Relaxed structures from a DFT study of interstitial In near the interface of amorphous HfO2 on amorphous In3GaZn2O8

They can include metastable forms and reference structures, such as a clean host or a free molecule. Learned potentials proposed many of the starting structures, and made any amorphous part.

A periodic cell (Ga10Hf40In31O160Zn20, net moment 1 μB), relaxed in r2SCAN:
261
Lattice="11 0 0 0 11 0 0 0 26.6804" pbc="T T T"
O 4.343 5.686 0.342
In 1.727 9.242 0.294
O 5.059 10.973 0.506
Ga 0.837 4.077 0.746
O 3.472 8.225 0.726
In 9.606 1.838 0.944
O 10.498 5.374 0.898
Zn 5.024 1.856 1.059
O 0.409 7.755 1.129
O 6.966 5.287 1.431
Zn 6.899 7.381 1.437
O 7.414 9.614 1.47
O 8.852 7.32 1.577
In 9.614 9.377 1.792
O 0.545 2.617 1.896
O 0.702 10.185 1.914
O 1.923 5.017 2.024
In 4.835 9.485 1.968
In 1.82 0.952 2.088
In 3.648 6.465 2.115
Zn 7.214 0.398 2.222
In 8.859 5.249 2.307
O 3.535 2.161 2.386
Ga 0.727 6.441 2.42
O 9.229 0.393 2.451
O 6.371 2.244 2.48
Zn 5.904 4.1 2.485
O 9.099 3.187 2.715
O 5.371 7.588 2.758
O 3.126 10.398 2.957
O 2.117 7.31 3.312
Zn 3.002 3.762 3.352
O 4.561 4.994 3.489
O 5.798 10.689 3.505
O 10.507 5.853 3.665
In 1.548 9.222 3.744
Zn 4.297 0.884 3.766
Zn 7.734 2.383 3.901
In 10.944 3.434 3.939
O 10.268 9.066 3.872
O 0.713 1.294 4.173
O 7.865 5.632 4.186
In 9.976 0.125 4.481
In 9.228 7.366 4.648
In 5.746 6.574 4.653
O 8.028 0.677 4.902
O 1.825 3.807 4.891
O 7.262 8.063 4.934
In 6.647 9.943 5.287
O 3.553 1.434 5.403
O 6.996 3.075 5.574
O 9.741 3.651 5.615
O 3.849 6.887 5.734
Ga 8.035 4.629 5.774
O 1.867 9.192 5.801
In 1.57 1.486 6.132
In 2.581 5.26 6.223
O 6.253 5.422 6.302
O 4.734 9.743 6.32
O 10.752 0.152 6.457
O 9.881 8.045 6.504
Ga 3.398 8.461 6.541
Ga 4.248 0.467 6.814
Zn 5.428 3.567 6.785
In 7.611 1.476 6.878
Zn 0.31 9.269 6.937
O 7.427 10.415 7.163
O 8.743 5.403 7.348
O 5.558 1.596 7.398
O 0.938 5.609 7.402
O 3.752 4.158 7.493
In 10.484 4.054 7.633
O 2.709 0.485 7.802
Ga 9.056 7.159 7.833
O 0.822 2.396 7.901
O 9.016 2.371 8.059
Zn 6.51 5.955 8.095
O 2.959 8.168 8.362
In 10.291 0.653 8.457
O 7.46 7.606 8.664
O 6.354 4.018 8.757
O 0.518 9.837 8.843
Zn 1.264 6.701 8.952
In 6.968 9.703 9.022
O 10.265 7.072 9.213
Zn 2.108 2.135 9.326
Zn 5.419 1.349 9.382
In 2.636 10.061 9.377
In 4.356 4.435 9.511
O 9.008 10.089 9.53
O 4.919 10.435 9.543
O 5.363 6.344 9.691
O 7.254 1.26 9.823
In 8.004 3.325 9.81
O 10.009 4.3 9.769
O 3.981 2.457 9.9
O 2.66 5.685 10.084
Ga 10.396 8.831 10.144
In 3.76 7.436 10.269
O 10.387 1.344 10.409
O 1.138 7.906 10.628
O 2.289 0.587 10.745
Ga 9.728 5.948 10.751
In 6.956 7.066 10.979
O 6.606 9.128 11.088
In 8.579 0.5 11.225
O 1.649 3.114 11.168
O 7.95 5.227 11.155
O 9.036 7.653 11.302
O 3.506 9.097 11.373
Ga 5.089 10.115 11.543
Zn 0.601 0.371 11.559
In 10.633 3.125 11.571
O 10.432 9.852 11.791
In 3.541 2.02 11.943
O 8.598 2.683 11.864
In 2.053 5.002 12.001
O 4.026 4.152 12.06
O 10.864 5.356 12.136
O 5.33 0.863 12.276
O 5.385 6.771 12.473
In 1.463 8.348 12.592
Zn 8.113 4.25 12.922
In 9.085 8.832 13.051
O 8.02 10.762 13.063
O 0 1.416 13.232
Ga 5.037 5.128 13.196
O 2.302 6.585 13.47
O 5.239 9.745 13.594
O 2.696 1.453 13.776
O 6.431 4.103 13.774
O 10.728 7.707 13.825
In 1.696 10.622 13.82
O 1.211 4.158 13.897
Zn 5.886 7.924 13.938
O 7.744 7.782 14.143
Hf 6.334 0.387 14.174
O 9.267 4.75 14.402
Hf 0.026 5.829 14.367
Zn 9.754 0.769 14.732
Hf 1.164 2.44 14.716
O 4.372 5.282 14.966
O 5.298 1.948 15.129
O 2.261 8.677 15.142
Zn 3.997 9.702 15.108
O 8.021 0.445 15.463
Hf 3.103 6.839 15.454
O 0.355 10.756 15.466
Zn 8.328 6.773 15.592
O 10.374 2.472 15.654
O 4.9 7.963 15.703
Hf 5.878 3.911 15.752
O 1.486 5.825 15.985
O 5.654 10.631 16.074
O 2.422 2.523 16.284
O 10.046 6.059 16.285
O 7.558 2.861 16.403
Hf 9.274 3.996 16.42
O 7.024 5.461 16.384
O 2.983 10.845 16.351
Hf 4.312 1.296 16.82
Hf 1.323 9.639 16.839
O 7.68 7.929 17.116
O 4.701 3.424 17.333
Hf 5.875 8.91 17.295
Hf 7.839 0.998 17.373
O 2.523 7.733 17.513
O 10.813 8.283 17.504
O 0.121 4.114 17.635
O 9.507 10.693 17.727
Hf 0.646 6.402 17.788
Hf 1.995 3.328 18.026
O 5.937 1.266 18.243
O 8.66 4.672 18.235
O 9.254 2.075 18.338
Hf 7.108 6.016 18.379
O 5.33 7.351 18.448
Hf 9.04 8.825 18.418
O 7.228 10.047 18.526
O 4.511 9.849 18.564
O 1.3 10.644 18.59
O 3.368 1.889 18.694
O 2.178 5.169 18.819
O 0.881 2.116 19.186
Hf 10.474 0.552 19.331
Hf 5.254 2.988 19.443
O 6.008 4.795 19.356
Hf 3.582 8.11 19.394
Hf 10.043 3.671 19.487
O 8.349 7.188 19.542
O 10.668 5.853 19.574
O 1.456 7.7 19.841
Hf 2.517 0.65 20.123
O 9.995 9.494 20.08
Hf 5.913 10.694 20.08
O 6.843 2.389 20.48
O 4.53 1.028 20.731
O 8.691 4.493 20.747
Hf 1.519 5.769 20.737
O 3.632 6.567 20.694
O 9.82 1.933 20.783
O 2.749 9.681 20.767
O 5.147 9.051 20.976
O 0.659 0.168 21.076
O 4.309 3.675 21.14
O 0.482 3.982 21.083
Hf 9.29 6.33 21.21
Hf 0.714 9.066 21.264
O 7.388 10.671 21.377
O 2.311 1.927 21.725
Hf 7.487 3.437 21.998
O 0.095 6.954 21.959
Hf 0.335 2.126 22.136
O 8.025 7.608 22.119
Hf 4.42 5.475 22.24
O 6.427 5.17 22.395
O 2.278 5.627 22.593
Hf 3.929 9.111 22.621
Hf 4.152 2.136 22.669
Hf 8.215 9.526 22.683
O 10.226 9.379 22.838
O 1.977 8.546 22.856
O 4.179 0.021 23.119
O 8.858 5.359 23.104
O 6.188 2.332 23.246
O 8.882 2.606 23.305
O 4.83 7.334 23.295
O 4.04 4.031 23.625
O 0.608 0.659 23.759
O 0.446 3.239 23.837
Hf 7.247 6.577 23.827
Hf 1.351 6.861 23.882
O 7.266 8.645 24.271
O 8.614 10.92 24.265
O 3.218 1.832 24.569
Hf 9.727 4.183 24.564
Hf 7.505 1.693 24.71
Hf 10.5 10.236 24.731
O 6.124 0.168 24.916
O 10.925 5.888 24.923
O 3.771 9.169 24.859
O 5.749 5.749 25.008
O 2.802 6.276 25.085
Hf 4.115 0.099 25.269
Hf 1.183 1.865 25.313
O 0.587 8.488 25.261
O 8.057 3.487 25.532
O 8.393 6.258 25.504
Hf 3.871 4.271 25.6
Hf 4.486 7.346 25.613
Hf 7.265 9.867 26.081
O 10.829 0.551 26.231
O 10.606 3.104 26.193
O 9.28 9.132 26.216
O 5.315 3.079 26.294
O 2.174 3.496 26.295
Zn 6.752 4.655 26.321
Hf 10.024 7.099 26.366
O 2.373 0.287 26.492
O 6.048 8.248 26.55
O 7.904 0.935 26.654

A periodic cell (Ga10Hf40In31O160Zn20, charge +2, net moment 1 μB), relaxed in r2SCAN:
261
Lattice="11 0 0 0 11 0 0 0 26.6804" pbc="T T T"
O 4.363 5.742 0.334
In 1.727 9.246 0.261
O 5.09 10.997 0.511
Ga 0.842 4.077 0.73
O 3.477 8.261 0.728
In 9.633 1.826 0.935
O 10.504 5.381 0.898
Zn 5.069 1.861 1.082
O 0.415 7.772 1.133
O 7.001 5.292 1.42
Zn 6.909 7.376 1.419
O 7.411 9.653 1.492
O 8.857 7.337 1.627
In 9.614 9.385 1.779
O 0.596 2.604 1.906
O 0.695 10.205 1.892
In 1.883 0.939 1.983
O 1.946 5.056 1.952
In 4.863 9.504 1.96
In 3.644 6.512 2.1
Zn 7.207 0.406 2.3
In 8.882 5.228 2.311
O 3.58 2.128 2.429
Zn 5.908 4.115 2.439
Ga 0.726 6.436 2.408
O 9.231 0.399 2.455
O 6.425 2.269 2.489
O 9.146 3.171 2.732
O 5.378 7.604 2.752
O 3.121 10.393 2.939
Zn 3.019 3.79 3.228
O 2.103 7.311 3.326
O 4.582 5.018 3.46
O 5.757 10.697 3.56
O 10.5 5.874 3.653
In 1.525 9.231 3.681
Zn 4.213 0.841 3.867
Zn 7.744 2.437 3.928
O 10.261 9.073 3.887
In 10.994 3.347 3.952
O 7.871 5.593 4.211
O 0.701 1.233 4.25
In 9.928 0.123 4.466
In 5.739 6.577 4.629
In 9.199 7.351 4.575
O 1.849 3.923 4.724
O 7.974 0.663 4.887
O 7.259 8.072 4.886
In 6.607 9.915 5.322
O 3.496 1.267 5.557
O 6.987 3.08 5.632
O 9.738 3.593 5.585
O 3.811 6.93 5.694
Ga 8.04 4.619 5.817
O 1.82 9.364 5.76
In 2.59 5.254 6.109
In 1.529 0.973 6.214
O 6.286 5.501 6.316
O 4.752 9.663 6.426
O 10.574 0.003 6.482
O 9.86 7.793 6.5
Ga 3.304 8.479 6.542
Zn 5.436 3.569 6.84
In 7.612 1.415 6.852
Zn 0.193 9.124 6.855
Ga 4.271 0.373 6.993
O 7.477 10.35 7.206
O 5.581 1.567 7.439
O 0.965 5.439 7.36
O 3.76 4.241 7.458
O 8.756 5.144 7.489
In 10.583 3.864 7.56
O 0.812 2.14 7.899
Ga 9.104 6.901 7.869
O 2.718 0.216 7.957
O 9.047 2.264 8.028
Zn 6.197 6.09 8.092
O 2.729 8.062 8.266
In 10.254 0.557 8.551
O 6.217 4.127 8.747
O 7.521 7.467 8.707
O 0.349 9.707 8.745
Zn 1.437 6.629 8.811
In 6.99 9.557 9.04
O 10.414 6.924 9.208
Zn 2.13 1.856 9.293
Zn 5.474 1.391 9.446
In 7.995 3.499 9.544
In 4.196 4.456 9.514
In 2.437 9.728 9.551
O 5.12 10.463 9.579
O 10.03 4.166 9.762
O 5.171 6.429 9.761
O 8.96 10.033 9.78
O 7.288 1.566 9.934
O 3.935 2.425 9.855
Ga 10.368 8.707 10.076
O 2.525 5.706 10.22
O 10.37 1.118 10.576
O 2.215 0.425 10.739
Ga 9.828 5.852 10.739
O 1.082 8.268 10.8
In 6.921 6.972 10.924
O 7.995 5.206 11.066
In 3.723 7.169 11.13
O 6.598 8.978 11.141
O 1.624 2.947 11.159
O 9.164 7.615 11.234
In 8.448 0.596 11.299
In 10.597 2.987 11.516
O 3.531 9.151 11.459
Ga 5.146 10.101 11.503
Zn 0.721 0.317 11.904
In 3.492 1.9 11.894
O 4.004 4.068 12.042
In 1.982 4.78 12.094
O 5.36 0.869 12.233
O 8.614 2.646 12.244
O 10.813 5.146 12.167
O 5.34 6.699 12.491
O 10.752 9.81 12.695
Zn 7.933 4.439 12.853
In 1.234 8.292 12.875
O 7.904 10.575 12.99
O 2.581 6.604 13.138
In 8.989 8.559 13.066
O 10.786 1.416 13.315
Ga 4.914 5.061 13.256
O 2.576 0.983 13.561
O 5.182 9.821 13.655
O 6.35 4.085 13.798
O 10.643 7.291 13.833
O 1.269 3.894 13.938
O 7.606 7.321 13.904
Zn 5.829 8.001 13.945
Hf 6.328 0.437 14.133
Zn 9.166 2.387 14.143
Zn 3.36 10.353 14.309
O 9.131 4.47 14.433
Hf 10.954 5.453 14.44
In 9.941 10.676 14.633
O 2.225 8.75 14.707
Hf 1.215 2.016 14.762
O 4.293 5.296 15.001
O 8.23 0.886 15.145
O 5.213 1.935 15.133
Hf 3.14 6.987 15.366
O 0.713 0.037 15.6
Zn 8.258 6.728 15.579
O 10.479 2.622 15.673
O 4.913 7.973 15.672
Hf 5.803 3.931 15.798
O 1.481 5.906 15.848
O 6.14 10.775 16.128
O 2.506 2.353 16.272
O 9.966 5.938 16.274
O 3.304 10.652 16.285
O 6.973 5.451 16.444
O 7.46 2.874 16.453
Hf 9.223 3.947 16.612
Hf 1.559 9.671 16.813
Hf 4.378 1.23 16.884
O 7.674 8 16.99
Hf 7.814 0.963 17.241
Hf 5.835 8.977 17.181
O 2.577 7.816 17.295
O 4.643 3.463 17.37
O 10.878 8.312 17.374
O 9.5 10.725 17.534
O 0.173 4.161 17.664
Hf 0.678 6.415 17.703
Hf 2.08 3.345 17.946
O 9.276 2.126 18.214
O 5.997 1.306 18.287
O 8.641 4.707 18.348
Hf 9.075 8.844 18.308
Hf 7.068 6.082 18.399
O 5.379 7.436 18.449
O 4.546 9.94 18.518
O 7.28 10.054 18.526
O 1.389 10.66 18.524
O 3.414 1.899 18.7
O 2.232 5.221 18.73
O 0.943 2.132 19.103
Hf 10.525 0.592 19.198
O 6.004 4.854 19.39
Hf 5.281 3.025 19.47
Hf 10.11 3.697 19.504
O 10.72 5.907 19.539
O 8.392 7.247 19.481
Hf 3.692 8.173 19.451
O 1.552 7.749 19.751
O 10.067 9.556 19.93
Hf 5.962 10.726 20.043
Hf 2.555 0.689 20.124
O 6.883 2.458 20.492
O 4.575 1.058 20.736
O 9.874 1.936 20.684
Hf 1.571 5.805 20.669
O 3.678 6.583 20.68
O 8.798 4.509 20.816
O 2.769 9.729 20.769
O 5.124 9.054 20.913
O 0.672 0.203 20.996
O 0.563 3.987 21.035
O 4.325 3.7 21.156
Hf 9.32 6.383 21.171
Hf 0.74 9.103 21.199
O 7.368 10.691 21.401
O 2.333 1.932 21.735
O 0.133 7.002 21.889
Hf 7.507 3.493 22.01
Hf 0.348 2.129 22.102
O 8.033 7.634 22.092
Hf 4.434 5.501 22.258
O 6.446 5.215 22.396
O 2.29 5.658 22.554
Hf 3.933 9.146 22.622
Hf 4.184 2.157 22.673
Hf 8.222 9.543 22.68
O 1.986 8.58 22.829
O 10.24 9.416 22.773
O 4.224 0.042 23.122
O 8.893 5.42 23.122
O 6.218 2.363 23.255
O 8.935 2.622 23.263
O 4.836 7.379 23.286
O 4.056 4.052 23.639
O 0.632 0.668 23.722
O 0.474 3.25 23.815
Hf 7.28 6.606 23.826
Hf 1.368 6.882 23.848
O 7.295 8.664 24.279
O 8.646 10.931 24.251
Hf 9.759 4.2 24.536
O 3.238 1.835 24.568
Hf 7.553 1.701 24.681
Hf 10.527 10.25 24.692
O 6.155 0.193 24.92
O 10.948 5.912 24.915
O 3.762 9.201 24.86
O 5.768 5.787 24.997
O 2.818 6.308 25.064
O 0.595 8.502 25.24
Hf 4.148 0.121 25.271
Hf 1.204 1.887 25.276
O 8.075 3.511 25.482
O 8.398 6.289 25.531
Hf 3.881 4.311 25.613
Hf 4.504 7.379 25.601
Hf 7.288 9.897 26.093
O 10.865 0.56 26.197
O 10.622 3.113 26.19
O 9.3 9.151 26.228
O 2.191 3.498 26.291
Zn 6.783 4.679 26.295
O 5.311 3.142 26.361
Hf 10.039 7.106 26.361
O 2.402 0.306 26.514
O 7.945 0.959 26.633
O 6.053 8.287 26.564

A periodic cell (Ga10Hf40In31O160Zn20, charge +3), relaxed in r2SCAN:
261
Lattice="11 0 0 0 11 0 0 0 26.6804" pbc="T T T"
O 4.347 5.734 0.331
In 1.728 9.246 0.28
O 5.088 10.979 0.522
O 3.479 8.251 0.738
Ga 0.833 4.064 0.75
In 9.629 1.808 0.949
O 10.511 5.377 0.905
Zn 5.074 1.85 1.079
O 0.415 7.763 1.127
O 6.991 5.276 1.427
Zn 6.908 7.369 1.432
O 7.435 9.638 1.493
O 8.859 7.323 1.596
In 9.636 9.37 1.798
O 0.58 2.59 1.911
O 0.719 10.184 1.932
In 1.879 0.932 2.024
O 1.94 5.022 2
In 4.862 9.487 1.979
In 3.659 6.485 2.116
Zn 7.227 0.377 2.316
In 8.879 5.237 2.314
O 3.575 2.136 2.418
Ga 0.735 6.434 2.412
O 9.25 0.385 2.48
O 6.412 2.233 2.517
Zn 5.92 4.087 2.461
O 9.14 3.176 2.743
O 5.39 7.586 2.774
O 3.142 10.391 2.974
Zn 3.017 3.771 3.29
O 2.121 7.297 3.323
O 4.589 4.993 3.478
O 5.797 10.665 3.578
O 10.516 5.858 3.668
In 1.574 9.212 3.748
Zn 4.282 0.86 3.819
Zn 7.768 2.393 3.929
O 10.293 9.054 3.902
In 10.98 3.382 3.955
O 0.715 1.257 4.243
O 7.891 5.598 4.215
In 9.984 0.097 4.504
In 9.246 7.342 4.649
In 5.769 6.545 4.652
O 1.852 3.835 4.82
O 8.032 0.635 4.918
O 7.287 8.038 4.949
In 6.658 9.898 5.35
O 3.546 1.348 5.489
O 7.03 3.047 5.626
O 9.755 3.572 5.628
Ga 8.065 4.61 5.809
O 3.865 6.861 5.754
O 1.897 9.205 5.826
In 1.565 1.266 6.195
In 2.618 5.206 6.186
O 6.295 5.423 6.326
O 4.778 9.679 6.417
O 10.71 0.057 6.522
O 9.905 7.938 6.532
Ga 3.406 8.417 6.598
Zn 5.478 3.527 6.815
Ga 4.288 0.408 6.89
In 7.668 1.421 6.874
Zn 0.31 9.182 6.942
O 7.514 10.358 7.234
O 8.8 5.302 7.405
O 0.996 5.482 7.417
O 5.623 1.526 7.455
O 3.791 4.115 7.471
In 10.531 3.945 7.619
O 2.751 0.361 7.889
O 0.826 2.259 7.937
Ga 9.139 7.043 7.891
O 9.038 2.265 8.125
Zn 6.434 5.996 8.107
O 2.958 8.062 8.416
In 10.317 0.562 8.567
O 7.54 7.533 8.733
O 6.347 4.027 8.782
Zn 1.41 6.633 8.914
O 0.519 9.729 8.867
In 7.057 9.632 9.091
O 10.419 6.982 9.233
Zn 2.17 1.971 9.304
Zn 5.482 1.278 9.435
In 4.339 4.399 9.493
In 2.641 9.906 9.458
O 5.021 10.352 9.628
O 5.298 6.386 9.7
In 7.982 3.285 9.797
O 9.983 4.191 9.773
O 9.067 10.011 9.763
O 4.018 2.394 9.893
O 7.301 1.265 10.015
O 2.663 5.566 10.151
Ga 10.541 8.743 10.225
O 10.412 1.178 10.562
In 3.688 7.324 10.607
O 2.278 0.476 10.739
Ga 9.792 5.864 10.716
O 1.334 7.851 10.721
In 6.924 7.035 10.962
O 7.948 5.218 11.101
O 1.658 2.966 11.163
O 9.126 7.575 11.223
O 6.709 9.1 11.227
In 8.612 0.424 11.384
In 10.641 3.041 11.5
O 3.521 9.128 11.556
Ga 5.148 10.076 11.587
Zn 0.745 0.314 11.855
In 3.529 1.913 11.912
In 2.039 4.81 12.05
O 10.806 9.596 12.031
O 8.593 2.691 12.086
O 4.023 4.025 12.116
O 10.837 5.207 12.146
O 5.403 0.875 12.27
O 5.206 6.765 12.427
In 1.358 8.273 12.769
Zn 7.971 4.569 12.9
In 9.077 8.534 13.021
Ga 4.966 5.106 13.213
O 10.716 1.308 13.266
O 8.284 10.483 13.287
O 2.579 0.953 13.541
O 2.15 6.378 13.456
O 5.228 9.826 13.667
O 6.395 4.139 13.839
O 1.152 3.8 13.931
O 7.626 7.342 13.882
O 10.665 7.503 13.921
Zn 5.811 7.973 13.93
Zn 9.142 2.488 13.98
Hf 6.238 0.531 14.181
Zn 3.369 10.31 14.285
O 9.265 4.448 14.403
Hf 0.105 5.597 14.386
O 2.311 8.699 14.617
Hf 1.194 1.962 14.686
In 9.756 0.058 15.001
O 4.291 5.311 14.954
O 7.988 1.161 15.074
O 5.137 1.963 15.148
Hf 3.11 6.942 15.371
O 0.699 10.797 15.381
Zn 8.245 6.721 15.568
O 10.345 2.29 15.653
O 4.889 7.97 15.666
Hf 5.744 3.988 15.827
O 1.504 5.814 15.954
O 9.987 5.952 16.207
O 6.091 10.813 16.15
O 2.404 2.268 16.258
O 3.264 10.631 16.255
O 6.854 5.558 16.42
Hf 9.298 3.926 16.539
O 7.404 2.996 16.559
Hf 1.535 9.637 16.795
Hf 4.281 1.222 16.894
O 7.638 8.053 16.935
Hf 5.787 8.982 17.155
O 9.35 10.702 17.169
Hf 7.675 1.066 17.255
O 4.491 3.501 17.344
O 2.53 7.819 17.282
O 10.837 8.329 17.358
O 0.129 4.084 17.589
Hf 0.643 6.444 17.722
Hf 2.065 3.356 17.909
O 9.22 2.056 18.243
O 8.647 4.72 18.234
Hf 9.013 8.885 18.249
O 5.904 1.347 18.288
Hf 7.06 6.089 18.374
O 1.313 10.712 18.447
O 5.374 7.468 18.461
O 4.514 9.961 18.502
O 7.276 10.133 18.547
O 3.359 1.9 18.693
O 2.167 5.207 18.743
O 0.912 2.175 19.118
Hf 10.494 0.626 19.195
O 5.975 4.854 19.324
O 8.403 7.279 19.427
Hf 5.219 3.052 19.479
Hf 10.073 3.708 19.488
O 10.685 5.875 19.508
Hf 3.673 8.186 19.463
O 1.503 7.75 19.724
O 10.021 9.654 19.83
Hf 2.505 0.719 20.137
Hf 5.917 10.744 20.056
O 6.821 2.466 20.488
O 4.519 1.07 20.738
O 9.835 1.958 20.681
O 8.696 4.532 20.721
Hf 1.532 5.806 20.673
O 3.64 6.59 20.673
O 2.712 9.746 20.739
O 5.069 9.068 20.906
O 0.623 0.222 20.975
O 0.475 4.015 21.061
O 4.274 3.72 21.152
Hf 9.284 6.377 21.153
Hf 0.697 9.111 21.182
O 7.297 10.689 21.438
O 2.286 1.95 21.747
O 0.093 7.017 21.85
Hf 7.494 3.49 22.007
Hf 0.294 2.149 22.125
O 8.005 7.626 22.071
Hf 4.401 5.516 22.27
O 6.414 5.204 22.391
O 2.255 5.663 22.552
Hf 3.891 9.155 22.631
Hf 4.153 2.165 22.683
O 10.206 9.425 22.738
Hf 8.183 9.536 22.69
O 1.942 8.592 22.802
O 4.189 0.049 23.126
O 8.876 5.383 23.071
O 6.198 2.362 23.244
O 8.931 2.613 23.251
O 4.795 7.388 23.275
O 4.033 4.059 23.642
O 0.605 0.674 23.72
O 0.455 3.257 23.831
Hf 7.274 6.583 23.82
Hf 1.357 6.89 23.861
O 7.284 8.633 24.286
O 8.628 10.916 24.254
O 3.224 1.842 24.579
Hf 9.734 4.209 24.551
Hf 7.535 1.689 24.676
Hf 10.515 10.242 24.687
O 6.14 0.181 24.922
O 10.938 5.912 24.902
O 3.74 9.2 24.86
O 5.76 5.798 24.995
O 2.805 6.314 25.063
O 0.593 8.504 25.237
Hf 4.133 0.12 25.284
Hf 1.183 1.883 25.286
O 8.038 3.506 25.459
O 8.418 6.234 25.498
Hf 3.859 4.302 25.62
Hf 4.495 7.381 25.613
Hf 7.285 9.89 26.104
O 10.855 0.537 26.198
O 10.595 3.103 26.197
O 9.294 9.136 26.22
O 2.167 3.501 26.292
Zn 6.759 4.668 26.301
O 5.295 3.134 26.359
Hf 10.033 7.105 26.363
O 2.395 0.306 26.526
O 7.937 0.955 26.633
O 6.048 8.282 26.577
